DFT results

tau-MnAl (space group P4/mmm), Ga substituting for Al, 1 in 16 / r2SCAN+rVV10 / D(E) averaged from about 0.4 eV below to about 0.4 eV above EF: 0.518 states/eV per atom / spin polarisation near the Fermi level: -39.03 % / total spin moment ms of the cell: 41.99 Bohr magnetons / maximum local spin moment: 2.822 Bohr magnetons
trigonal TaWS2Te2 (space group P3m1), arsenic-for-tellurium substitution (As_Te) (site 2 of 4), 1 in 12 / optB88-vdW (remark: doubtful: the average over energy may be far from the value at the Fermi level itself, and can even change the other way) / D(E) averaged from about 0.4 eV below to about 0.4 eV above EF: 0.519 states/eV per atom
PdAuSn (space group I4mm), Cd substituting for Au, 1 in 9 / r2SCAN+SOC / D(E) averaged from about 0.4 eV below to about 0.4 eV above EF: 0.370 states/eV per atom
trigonal HfPdGe (space group P31m), antimony-for-germanium substitution (Sb_Ge) (next to 6 Hf and 3 Pd), 1 in 9 / WC / D(E) averaged from about 0.4 eV below to about 0.4 eV above EF: 0.358 states/eV per atom
monoclinic NbTi2Mo2S10 (space group Cm) / HSE06+D3(BJ) / D(E) averaged from about 0.4 eV below to about 0.4 eV above EF: 0.298 states/eV per atom
Pt7Ag5 (space group P2/m), neutral Pt-on-Ag antisite (next to 8 Ag and 4 Pt), 24-atom cell / HSE / D(E) averaged from about 0.4 eV below to about 0.4 eV above EF: 0.609 states/eV per atom
WC-type molybdenum phosphide / r2SCAN-L / D(E) averaged from about 0.4 eV below to about 0.4 eV above EF: 0.411 states/eV per atom
cubic Pt7Al (space group Fm-3m) / HSE / D(E) averaged from about 0.4 eV below to about 0.4 eV above EF: 0.762 states/eV per atom
MnCoNiSe3, 2D sheet / r²SCAN (remark: doubtful) / D(E) averaged from about 0.4 eV below to about 0.4 eV above EF: 0.578 states/eV per atom / spin polarisation near the Fermi level: 32.40 % / maximum local spin moment: 3.840 Bohr magnetons
Ca3MgAg2 (space group P4/mmm), neutral Ca vacancy (8-fold site), 24-atom cell / GGA-PBEsol / D(E) averaged from about 0.4 eV below to about 0.4 eV above EF: 0.713 states/eV per atom
Mn3Si (space group Fm-3m), Pd substituting for Si, 1 in 8 / r²SCAN / D(E) averaged from about 0.4 eV below to about 0.4 eV above EF: 0.820 states/eV per atom / spin polarisation near the Fermi level: -41.56 % / total spin moment ms of the cell: 81.01 Bohr magnetons / maximum local spin moment: 3.602 Bohr magnetons
tetragonal Nb2CrMn (space group P4/mmm) / HSE / D(E) averaged from about 0.4 eV below to about 0.4 eV above EF: 0.558 states/eV per atom
trigonal HfSTe (space group P-3m1), bismuth-for-tellurium substitution (Bi_Te), 1 in 8 / r2SCAN+D3(BJ) / D(E) averaged from about 0.4 eV below to about 0.4 eV above EF: 0.287 states/eV per atom
Ba2AuZn3 (space group Fmmm) / vdW-DF-cx (remark: doubtful: it relaxed to a cell whose proportions differ from the given one's by over 8%) / D(E) averaged from about 0.4 eV below to about 0.4 eV above EF: 0.619 states/eV per atom
orthorhombic MoW2O8 (space group Amm2), vanadium-for-tungsten substitution (7-fold site), 1 in 6 / SOGGA11 / D(E) averaged from about 0.4 eV below to about 0.4 eV above EF: 0.244 states/eV per atom
Sc4Ru2NiGa (space group R-3m) / GGA-PBEsol / D(E) averaged from about 0.4 eV below to about 0.4 eV above EF: 0.538 states/eV per atom
trigonal Al5Si (space group P31m) / r²SCAN / D(E) averaged from about 0.4 eV below to about 0.4 eV above EF: 0.399 states/eV per atom
trigonal Sn5Ge7 (space group P3) / GGA-PBEsol / D(E) averaged from about 0.4 eV below to about 0.4 eV above EF: 0.129 states/eV per atom
Fe5Co6Si (space group Immm), neutral Fe vacancy (site 2 of 3), 24-atom cell / r2SCAN+rVV10 / D(E) averaged from about 0.4 eV below to about 0.4 eV above EF: 0.365 states/eV per atom / spin polarisation near the Fermi level: -11.49 % / total spin moment ms of the cell: 44.17 Bohr magnetons / maximum local spin moment: 3.053 Bohr magnetons
tetragonal iridium oxide (space group P42/mnm), rhenium-for-iridium substitution (Re_Ir), 1 in 8 / r2SCAN+SOC / D(E) averaged from about 0.4 eV below to about 0.4 eV above EF: 0.419 states/eV per atom / maximum local spin moment: 0.865 Bohr magnetons / magnitude of the largest atomic orbital magnetic moment: 0.035 Bohr magnetons
monoclinic Cu4Al7NiO16 (space group P2/m), far pair / GGA-PBEsol / D(E) averaged from about 0.4 eV below to about 0.4 eV above EF: 0.486 states/eV per atom / spin polarisation near the Fermi level: -60.89 % / total spin moment ms of the cell: 5.997 Bohr magnetons / maximum local spin moment: 0.548 Bohr magnetons
TiFe2Al (space group Fm-3m) / r²SCAN / D(E) averaged from about 0.4 eV below to about 0.4 eV above EF: 0.774 states/eV per atom / spin polarisation near the Fermi level: -78.89 % / maximum local spin moment: 0.758 Bohr magnetons
orthorhombic Sr2Pt5Ag5 (space group Pmmm), copper-for-silver substitution (Cu_Ag) (12-fold site), 1 in 10 / HISS / D(E) averaged from about 0.4 eV below to about 0.4 eV above EF: 0.253 states/eV per atom
tetragonal BaPt2Ga2 (space group I4/mmm), potassium-for-barium substitution (K_Ba), 1 in 5 / GGA-PBEsol / D(E) averaged from about 0.4 eV below to about 0.4 eV above EF: 0.518 states/eV per atom
cubic PdCu4In (space group F-43m) / AM05 / D(E) averaged from about 0.4 eV below to about 0.4 eV above EF: 0.366 states/eV per atom
V5S4 (space group I4/m), Ru substituting for V (7-fold site), 20% Ru / r²SCAN / D(E) averaged from about 0.4 eV below to about 0.4 eV above EF: 0.599 states/eV per atom
trigonal Ta2WN3 (space group P3), titanium-for-tungsten substitution (Ti_W), 1 in 6 / r2SCAN-L / D(E) averaged from about 0.4 eV below to about 0.4 eV above EF: 0.330 states/eV per atom
Ba8Sr2Ca (space group P-1), neutral Sr vacancy, 33-atom cell / GGA-PBEsol / D(E) averaged from about 0.4 eV below to about 0.4 eV above EF: 1.530 states/eV per atom
Pd9AuSn2 (space group P4/mmm), neutral Au-on-Sn antisite, 24-atom cell / MS1 / D(E) averaged from about 0.4 eV below to about 0.4 eV above EF: 0.865 states/eV per atom
tetragonal CaMg8Rh4 (space group I4/mmm), palladium-for-rhodium substitution (Pd_Rh), 25% Pd / GGA-PBEsol (remark: doubtful: the average over energy may be far from the value at the Fermi level itself, and can even change the other way) / D(E) averaged from about 0.4 eV below to about 0.4 eV above EF: 0.466 states/eV per atom
L12 trinickel silicide, gold-for-silicon substitution (Au_Si), 25% Au / DFT-LDA / D(E) averaged from about 0.4 eV below to about 0.4 eV above EF: 1.135 states/eV per atom / spin polarisation near the Fermi level: -4.53 % / total spin moment ms of the cell: 0.593 Bohr magnetons / maximum local spin moment: 0.051 Bohr magnetons
CaCu2As2 (space group P-3m1) / HSE / D(E) averaged from about 0.4 eV below to about 0.4 eV above EF: 0.421 states/eV per atom